Formula & System & Functional & Remark & Result \\
\hline
wurtzite GaN & complex formed by a lithium atom occupying a gallium lattice site and a scandium atom occupying a gallium lattice site (Li_Ga–Sc_Ga), total magnetic moment 1 μB for q = -1 and 0 μB for q = -2 & HISS & such values missed their lab check & relaxation energy in charge state -1, from the equilibrium geometry of charge state -2 0.81 eV; Huang–Rhys factor in charge state -1, starting from the geometry of charge state -2 19; energy of the effective phonon mode at charge -1, 1D configuration coordinate for the -1/-2 transition 39 meV; relaxation energy in charge state -2, from the equilibrium geometry of charge state -1 0.90 eV; Huang–Rhys factor in charge state -2, starting from the geometry of charge state -1 19; energy of the effective phonon mode at charge -2, 1D configuration coordinate for the -1/-2 transition 44 meV \\
amorphous In-Zn oxide (In:Zn = 1:1) & O vacancy holding one H (charge 0; as H on metal; the missing O was bonded to 2 In and 1 Zn; nearest metals Zn at 1.9 Å, In at 2.1 Å, In at 2.9 Å, In at 3.2 Å and In at 3.4 Å) & LAK on r2SCAN geometries & not checked against measurements; a learned potential made the glass; it may ionize in a larger cell; this form is never the stable one in HSE06 & rms width of the whole ESR spectrum from In, Ga and H hyperfine coupling 808.7 mT; standard deviation of the full EPR spectrum due to In, Ga and H hyperfine splittings excluding the largest-contributing nucleus 16.8 mT; fractional spin participation ratio in a supercell of approximately 160 atoms 0.027 \\
interstitial C near the interface of SiO2 on the polar faces of 4H-SiC (model 3) & 4.8 Å into the amorphous SiO2 from interface 1, the Si face, (0001), of 4H-SiC against SiO2, bonded to 1 O + 1 Si at charge +2, bonded to 1 O + 2 Si at charge -2 & r2SCAN & one site in one model; one charge is only metastable; includes a wider rearrangement of the stack; the defect moves or rebonds away from this site; its depth differs with its charge; the same calculation in HSE06 missed its lab check & thermodynamic transition level ε(+1/0) relative to the 4H-SiC valence band maximum -0.41 eV; thermodynamic transition level ε(0/-1) relative to the 4H-SiC valence band maximum 2.91 eV \\
SiMe3Cl adsorbed on bare monoclinic ZrO2(001) & intact molecule, surface coverage 0.93 nm^-2 & r2SCAN+rVV10 & the surface is metastable, as it has a lower form; at best metastable, as a reacted form is lower in r2SCAN+rVV10; a bond of the surface opens & E_def,surf 0.23 eV; deformation energy of the adsorbate 0.12 eV; adsorbate-surface interaction energy E_int at the adsorbed geometry -1.65 eV; E_ads,nl (nonlocal dispersion part of the adsorption energy) -0.40 eV \\